First-principles data

We ran transition-state theory on r²SCAN+rVV10 on the reaction BuSH → SBu* + H* (by S-H scission, opening one of the surface's Si-Si bonds; BuSH = butanethiol) on Si(100)-(2×1), with one OH and one H on each dimer, and every OH on the same side of the row (1.18 nm² cell, gas at 10 Pa) (remark: this method missed its lab check on sticking probabilities; the product can fall back, so it assumes a further step that takes 1 s; with estimated vibrations) and found that its log10 of the net rate per site in s⁻¹, ignoring competing reactions (150 °C) is -13.9, its log10 of the net rate per site in s⁻¹, ignoring competing reactions (250 °C) is -11.8, its log10 of the net rate per site in s⁻¹, ignoring competing reactions (350 °C) is -11.8 and its log10 of the net rate per site in s⁻¹, ignoring competing reactions (450 °C) is -12.3.
When the reaction Zn* + 2 F* + C2H6(g) → Zn vacancy + ZnF(C2H5)(g) + HF(g) at a top Zn atom (originally bonded to 4 F and 1 O) on fluorinated wurtzite ZnO(10-10), with 11.9 F per nm² (1.34 nm² cell) is calculated with HSE06-D3(BJ)//r²SCAN+rVV10 (remark: r2SCAN+rVV10 missed its lab check on which materials etch; the surface is metastable, as it has a lower form), the overall reaction energy per atom removed is 3.25 eV.
When an O atom (bonded to 1 In and 2 Ga at 1.85 to 2.19 Å) (the lower in coupling of 2 such) in a-InGaZnO4 cooled at a rate of 3 × 10¹² K/s (pristine structure from quench run 5) is calculated with HSE06 on r²SCAN geometries (remark: such values missed their lab check; a learned potential made the glass), the quadrupole coupling C_Q of ¹⁷O is 5.61 MHz.
We ran PBEsol ΔSCF on r²SCAN+rVV10 geometries on a surface Si atom (bonded to 3 Co and Si, and to Si of the adsorbate; level with the adsorbate-free surface's top heavy atom) beside intact adsorbed SiF2 on CoSi2(111) without adsorbates, its outer trilayer consisting of one Co plane between two Si planes (θ = 0.91 nm⁻²) (remark: its lab check passed, but had no case like this) and found that its core-level Si 2p3/2 binding energy (from the Fermi level, calibrated to one measured line) is 99.01 eV and its core-level Si 2p3/2 binding-energy shift (relative to the substrate's own line) is -0.56 eV.
We ran HSE06 on r²SCAN+rVV10 geometries on wurtzite GaN with Lu on 16.7% of the cation sites ((0001) film at +1% biaxial strain, one quasi-random Ga40Lu8N48 cell, uniform polarization reversal through the layered hexagonal structure) and found that its calculated band gap (at the transition state) is 2.75 eV.
When the wet-etch step in which HF in water breaks the Si-Sn bond of the SiGeSn cluster model SiF3-SnH3 (3 extra explicit H2O, [etchant] = 1 M, associative pathway) is calculated with PBE0-D3(BJ)/SMD//B3LYP-D4 (remark: this method missed its lab check), the Gibbs energy of the reactant complex relative to the separated reactants (25 °C) is 31.7 kJ/mol, the Gibbs energy of the first transition state relative to the separated reactants (Si-F forms and 2 H transfers, 25 °C) is 36.3 kJ/mol, the Gibbs energy of the first intermediate relative to the separated reactants (adduct, 25 °C) is 5.8 kJ/mol, the Gibbs energy of the second transition state relative to the separated reactants (Si-Sn breaks, 25 °C) is 57.4 kJ/mol, the Gibbs energy of the second intermediate relative to the separated reactants (with the bond broken and a new group on the center, 25 °C) is 50.7 kJ/mol and the Gibbs energy of the third intermediate relative to the separated reactants (with the bond broken and a new group on the center, 25 °C) is 41.6 kJ/mol.
When a surface Hf atom (bonded to 6 O, and to C of the adsorbate; 1.4 Å below the adsorbate-free surface's top heavy atom) beside intact adsorbed acetylacetone (enol) on bare monoclinic HfO2(-111) (coverage 0.76 per nm²) is calculated with PBEsol ΔSCF on r²SCAN+rVV10 geometries (remark: its lab check passed, but had no case like this; its calibration, in a metal, may not carry over; at best metastable, as a reacted form is lower; less sure for a transition metal in a compound), the core-level Hf 4f7/2 binding energy (from the vacuum level of the adsorbate-free surface, calibrated to one measured line) is 21.25 eV.
When Si at the Σ11 (113)[1-10] symmetric tilt grain boundary in fcc Rh (one solute atom per 0.84 nm²) is calculated with GGA-PBEsol (remark: the same calculation in r2SCAN missed its lab check), the segregation energy from a substitutional site in bulk Rh (negative if bound) (most stable site) is -0.31 eV.